Crystal	Space group	System	Theory	Result
LiRhSe<sub>2</sub>	P-3m1, #164	-	DFT-HSE06	calculated minimum direct band gap 1.54 eV
SiH(tBu)(iPr)(NMe2), 200 °C	-	-	PBE-D3	oxide-surface transition-state energy 0.17 eV; ΔE of reaction on oxide -0.68 eV
Cs<sub>3</sub>InI<sub>4</sub>	R3m, #160	nonmagnetic calculation	r²SCAN+rVV10	average volume per atom 45.3 Å3/atom
Si: silicon with 3 Si added, structure d2a00b	-	-	PBEsol	net change in energy since the start -0.55 eV
kermesite (Sb2OS2)	P-1	-	r²SCAN+rVV10	net magnetic moment μ 0.00 μB/atom
ZrCl2	R-3m	-	the Bethe-Salpeter equation (on r²SCAN's bands)	BSE-calculated electron–hole binding energy of the lowest-lying spin-singlet exciton 0.229 eV; singlet–triplet exchange splitting of the lowest exciton 146.3 meV
LaPtSi<sub>3</sub> (100)	I4mm, #107	-	RPBE	hydrogen adsorption energy calculated with the RPBE functional 0.01 eV; E<sub>ads</sub> of CH<sub>3</sub> (RPBE) 0.74 eV; RPBE adsorption energy difference ΔE_H − ΔE_CH<sub>3</sub> -0.73 eV
Si-terminated 3C-SiC(111) surface fully covered with Br, H and OLi in a 1:1:1 ratio (ε = −2.3%)	-	-	r²SCAN	depth of the valence band maximum below the vacuum level 4.41 eV
ZnIn<sub>2</sub>TeS<sub>3</sub>	P2/m, #10	-	HSE06+D3	calculated energy gap 1.74 eV
BaScSb	I4/mmm, #139	face: (0 0 1)	a learned potential, on slabs that it relaxed and DFT didn't	weighted surface energy ⟨γ⟩ from the Wulff construction (slabs optimised with an ML potential, not with DFT) 0.54 J/m^2; area fraction of the dominant facet family in the Wulff shape (MLIP-relaxed slabs, no DFT relaxation) 52 %; equilibrium morphology flatness from MLFF-optimised slabs without DFT re-optimisation 2.42; equilibrium morphology elongation (slabs optimised with an ML potential, not with DFT) 1; Wulff particle sphericity Ψ (surface slabs relaxed by a machine-learning force field, not DFT) 0.80; area fraction of {001} facets in the Wulff shape (MLIP-relaxed slabs, no DFT relaxation) 52 %
InP: the InP(110) surface with 2 O and 1 S added, structure 66dc1c	-	-	PBEsol	net change in energy since the start -0.52 eV
AlN: AlN with 1 C, 1 Sc and 3 H added, and 1 Al removed, structure 508078	-	-	PBEsol	net change in energy since the start -0.54 eV
HfO2: polar orthorhombic HfO2 with 1 Sr and 2 H added, and 1 Hf and 1 O removed, in charge state +1, structure bf0c77	-	-	DFT-r2SCAN	net change in energy since the start -1.41 eV
HoScBr<sub>2</sub>Cl<sub>4</sub>	F222, #22	-	r²SCAN+rVV10	crystallographic density D<sub>x</sub> 3.56 g/cm3; ΔE vs. competing phases 12 meV atom⁻¹
Nb<sub>3</sub>Os	P4/mmm, #123	oxygen at an interstitial site (O<sub>i</sub>)	DFT-r2SCAN	O binding energy (one added atom) 2.16 eV; relaxation volume of one O interstitial 8.9 Å3; M<sub>tot</sub>(host cell + one O atom) − M<sub>tot</sub>(host cell) 0.00 μB
LaRhSb	Pnma, #62	-	DFT-r2SCAN	average volume per atom 23.5 Å3/atom